First-principles data

| formula | symmetry | method | ΔE<sub>mix</sub> vs. Pbcn In<sub>2</sub>O<sub>3</sub> and Pbcn Sc<sub>2</sub>O<sub>3</sub> [meV/atom] |
|---|---|---|---|
| ScIn<sub>3</sub>O<sub>6</sub> | Pc | DFT-r2SCAN | 10.88 |